Calculated properties

formula, space group, method, result
Ti2CoNiIr2Ga2, P-4m2, DFT (r2SCAN), nearest neighbours (Co–Ga) 2.60 Å; nearest neighbours (Ir–Ga) 2.60 Å; nearest neighbours (Ni–Ga) 2.60 Å; nearest neighbours (Ti–Co) 2.60 Å; nearest neighbours (Ti–Ir) 2.60 Å
YFe2Ga2B, P4/mmm, DFT (r2SCAN), nearest neighbours (Fe–B) 2.00 Å; nearest neighbours (Fe–Ga) 2.49 Å; nearest neighbours (Y–B) 2.73 Å
Y₂Pd₃Si₅, No. 72, DFT (r2SCAN), nearest neighbours (Pd–Si) 2.37 Å; nearest neighbours (Y–Si) 3.02 Å
NbRuGe, No. 62, DFT (r2SCAN), nearest neighbours (Ru–Ge) 2.45 Å; nearest neighbours (Nb–Ge) 2.74 Å
CsGaHP₃O₁₀, No. 13, DFT (r2SCAN), nearest neighbours (H–O) 1.19 Å; nearest neighbours (P–O) 1.50 Å; nearest neighbours (Ga–O) 1.94 Å; nearest neighbours (Cs–O) 3.10 Å
Sr2Ag3Ga2, Cmcm, DFT (r2SCAN), nearest neighbours (Ga–Ga) 2.70 Å; nearest neighbours (Ag–Ga) 2.71 Å; nearest neighbours (Sr–Ag) 3.26 Å
KLiInI₃, No. 11, r²SCAN+rVV10, nearest neighbours (Li–I) 2.71 Å; nearest neighbours (In–I) 3.18 Å; nearest neighbours (K–I) 3.48 Å
Ni2CuGa2, P4/mbm, DFT (r2SCAN), nearest neighbours (Ni–Ga) 2.35 Å; nearest neighbours (Ni–Cu) 2.63 Å
Ag₅SeF₄, No. 87, DFT (r2SCAN), nearest neighbours (Ag–F) 2.27 Å; nearest neighbours (Ag–Se) 2.52 Å
YZnGe, No. 194, DFT (r2SCAN), nearest neighbours (Zn–Ge) 2.47 Å; nearest neighbours (Y–Zn) 2.93 Å; nearest neighbours (Y–Ge) 3.03 Å
Na₅MoO₄N, No. 63, DFT (r2SCAN), nearest neighbours (Mo–N) 1.74 Å; nearest neighbours (Mo–O) 1.95 Å; nearest neighbours (Na–O) 2.22 Å
ThCd₂Pb, No. 123, DFT (r2SCAN), nearest neighbours (Cd–Cd) 3.27 Å; nearest neighbours (Th–Pb) 3.27 Å
LiTl₃U₃S₈, No. 166, r²SCAN+rVV10, nearest neighbours (U–S) 2.68 Å; nearest neighbours (Li–S) 2.77 Å; nearest neighbours (Tl–S) 3.17 Å
K₃Cr(PO₄)₂, No. 12, r²SCAN+U, nearest neighbours (P–O) 1.52 Å; nearest neighbours (Cr–O) 2.00 Å; nearest neighbours (K–O) 2.64 Å
LiMn₂GeO₆, No. 1, r²SCAN+U, nearest neighbours (Ge–O) 1.83 Å; nearest neighbours (Mn–O) 1.84 Å; nearest neighbours (Li–O) 1.94 Å
KBeAmF₆, No. 11, DFT (r2SCAN), nearest neighbours (Be–F) 1.54 Å; nearest neighbours (Am–F) 2.35 Å; nearest neighbours (K–F) 2.75 Å